First-principles data

With DFT (r2SCAN), we obtain for silver copper iridium oxide (AgCuIrO4) (space group Imma) a magnetic moment on the silver atom of 0.08 μ_B, a magnetic moment on the copper atom of -0.40 μ_B and a magnetic moment on the iridium atom of 0.61 μ_B. Calculations on calcium bismuth chromium oxide (CaBiCrO5) (space group P2_1/c) with r²SCAN+U yield a magnetic moment on the chromium atom of 0.79 μ_B. With r²SCAN+rVV10, we obtain for rubidium potassium plutonium bromide (RbKPuBr6) (space group P-31c) a magnetic moment on the plutonium atom of 4.00 μ_B and a magnetic moment on the bromine atom of -0.03 μ_B. With DFT (r2SCAN), we obtain for CsReCl2F6 (space group P2_1/c) a magnetic moment on the rhenium atom of 0.91 μ_B. Calculations on LaY3Ag4 intermetallic (space group P4/mmm) with DFT (r2SCAN) yield a magnetic moment on the lanthanum atom of 0.07 μ_B. Calculations on Eu2Ta2O7Cl2 (space group C2/m) with DFT (r2SCAN) yield a magnetic moment on the europium atom of 6.00 μ_B and a magnetic moment on the chlorine atom of -0.04 μ_B. Calculations on CeOCl (space group P4/nmm) with r²SCAN+U yield a magnetic moment on the cerium atom of 0.94 μ_B. With r²SCAN+U, we obtain for Sr2LaCoMnO7 (space group Cm) a magnetic moment on the cobalt atom of 1.90 μ_B and a magnetic moment on the manganese atom of 2.79 μ_B. Calculations on HfCo4Sn intermetallic (space group F-43m) with DFT (r2SCAN) yield a magnetic moment on the hafnium atom of -0.33 μ_B, a magnetic moment on the cobalt atom of 1.72 μ_B and a magnetic moment on the tin atom of 0.05 μ_B. Calculations on lead gadolinium aluminum oxide (Pb2GdAl3O8) (space group Pn-3m) with DFT (r2SCAN) yield a magnetic moment on the gadolinium atom of 6.86 μ_B. Calculations on Fe3Rh4Al intermetallic (space group Pmmm) with DFT (r2SCAN) yield a magnetic moment on the aluminum atom of -0.04 μ_B. Calculations on Ca5MgGa2 (space group I4/mcm) with DFT (r2SCAN) yield a magnetic moment on the magnesium atom of 0.07 μ_B.